{"compound": "the reaction CH2CH* → C2H2* + H* on Mo(321)", "method": "harmonic transition-state theory on optB88-vdW//rev-vdW-DF2", "remark": "the same calculation in rev-vdW-DF2 missed its lab check on barriers", "log10 kf(200 °C) in s⁻¹": 11.2, "log10 kf(300 °C) in s⁻¹": 11.6, "log10 kf(400 °C) in s⁻¹": 11.9, "log10 kb (s⁻¹ per site, unit coverages) at 300 °C": 2.3}
{"compound": "CH₃CHCH* → CH₃CCH* + H* on Ru(10-15)", "method": "harmonic transition-state theory on RPBE//rev-vdW-DF2", "log10 kf(200 °C) in s⁻¹": 12.1, "log10 kf(300 °C) in s⁻¹": 12.3, "log10 kf(400 °C) in s⁻¹": 12.4, "log10 kb (s⁻¹ per site, unit coverages) at 300 °C": 4.8}
{"compound": "the reaction cyclo[CH(O)CH2CH2CHCHCH2CH2CH]* → cod* + O* on Rh(111)", "system": "cod: 1,5-cyclooctadiene", "method": "harmonic transition-state theory on optB88-vdW//rev-vdW-DF2", "remark": "the same calculation in rev-vdW-DF2 missed its lab check on barriers", "log10 kf(200 °C) in s⁻¹": 5.4, "log10 kf(300 °C) in s⁻¹": 6.8, "log10 kf(400 °C) in s⁻¹": 7.7, "log10 kb (s⁻¹ per site, unit coverages) at 300 °C": 1.2}
{"compound": "the reaction CH3CH(CH3)O* → CH3C(CH3)O* + H* on W(110)", "method": "harmonic transition-state theory on optB88-vdW//rev-vdW-DF2", "remark": "the same calculation in rev-vdW-DF2 missed its lab check on barriers", "log10 kf(200 °C) in s⁻¹": 4.3, "log10 kf(300 °C) in s⁻¹": 5.8, "log10 kf(400 °C) in s⁻¹": 6.9, "log10 kb (s⁻¹ per site, unit coverages) at 300 °C": 4.4}
{"compound": "the reaction cyclo[C(CH3)CH2CH2CH2CH]* → cyclo[C(CH3)CH2CH2CHCH]* + H* on Ir(111)", "method": "harmonic transition-state theory on RPBE//rev-vdW-DF2", "remark": "the reactant is unbound in this method, so this means little", "log10 kf(200 °C) in s⁻¹": 8.3, "log10 kf(300 °C) in s⁻¹": 9.2, "log10 kf(400 °C) in s⁻¹": 9.8}